Mg5S2Se2Te (I4mm, No. 107)
functional: GGA-PBE
calculated VBM–CBM gap: 1.30 eV